Computed values

optB88-vdW//rev-vdW-DF2 predicts that the reaction Ru(hfac)2(CO)2* + O* → Ru(hfac)(CO)2* + CF3C(O)2CHC(CF3)O* on Ru(0001) precovered with 5.0 O per nm² (1.59 nm² cell, hfac: hexafluoroacetylacetonate) (remark: the same calculation in rev-vdW-DF2 missed its lab check on clean surfaces' barriers; only an estimate, as no saddle converged; the clean surface's cell may differ in width; the clean surface's value is doubtful; it binds differently on the clean surface) has an energy of the transition state less that on the clean surface, both relative to the gas of 2.03 eV.
RPBE//rev-vdW-DF2 gives the elementary step N2H4* → NH2NH* + H* on (CH3)3CN-covered Mo(110) with 2.9 preadsorbed (CH3)3CN per nm² (1.75 nm² cell) (remark: the clean surface's cell may differ in width) an energy of the transition state less that on the clean surface, both relative to the gas of 0.80 eV.